Pb2ZrTiO6 in R3m, Ir on Pb's site, on the 3a site with 9 O neighbours at a mean 2.77 Å / DD-RSH-CAM (remark: a lower state may be missing; spin-orbit coupling matters here, and is left out; less sure for a partly filled d or f shell) / (+4/+2) transition level above the valence band: 0.51 eV / (+4/+2) transition level below the conduction band: 3.90 eV / (+2/+1) double donor level above the valence band: 1.53 eV / (+2/+1) double donor level below the conduction band: 2.88 eV / (+1/0) donor level above the valence band: 1.81 eV / (+1/0) donor level below the conduction band: 2.60 eV
manganese interstitial in amorphous Al2O3, mean over cells' lowest sites / PBEsol on r²SCAN geometries (remark: not checked against measurements; a learned potential made the glass) / (+3/+2) triple donor level above the valence band: 0.85 eV
diamond cubic Si in Fd-3m, Te_Si-C_Si pair, in its lowest form at each charge / hybrid DFT (HSE06) / (+1/0) donor level above the valence band: 0.51 eV / pressure coefficient of the (+1/0) transition level relative to the valence band maximum: -10 meV/GPa / ∂(E_CBM − ε(+1/0))/∂P: -8 meV/GPa
HfZrO4 in Pc, S on O's site, on the O site with 2 Hf + 2 Zr neighbours at a mean 2.19 Å, net spin 1 μB at charge +5 and 0 μB at charge +4, in a metastable form at charge +4 / DFT (r2SCAN) (remark: it has rearranged away from the named sites; one charge is never the lowest (negative U); an unsure charge correction; a lower structure may be missing; this method missed its lab check) / (+5/+4) transition level above the valence band: 0.35 eV / (+5/+4) transition level below the conduction band: 4.11 eV
diamond-cubic Ge in Fd-3m, interstitial vanadium (V, which isn't a vacancy), in its lowest form at each charge / DFT (r2SCAN) / (+2/+1) double donor level above the valence band: 0.19 eV / pressure coefficient of the (+2/+1) transition level relative to the valence band maximum: -12 meV/GPa / ∂(E_CBM − ε(+2/+1))/∂P: 59 meV/GPa
GaAlSb2 (gallium aluminum antimonide) in P-4m2, Pt_Ga center, an ordered alloy / G0W0@r²SCAN + r²SCAN+rVV10 relaxation energies (remark: spin-orbit coupling matters here, and is left out; less sure for a partly filled d or f shell; a charge may not be stable; not converged with the cell's size; not checked against measurements) / (-1/-2) double acceptor level above the valence band: 1.00 eV
3C-GaP, Ag_Ga center / DD-RSH-CAM (remark: less sure for a partly filled d or f shell) / (0/-1) acceptor level above the valence band: 0.60 eV / (0/-1) acceptor level below the conduction band: 1.72 eV / (-1/-2) double acceptor level above the valence band: 1.05 eV / (-1/-2) double acceptor level below the conduction band: 1.26 eV
orthorhombic Sb2S3, Li_Sb center, on the 4c site with 6 S neighbours at a mean 2.84 Å / DD-RSH-CAM (remark: a lower state may be missing) / (0/-2) transition level above the valence band: 0.55 eV / (0/-2) transition level below the conduction band: 1.26 eV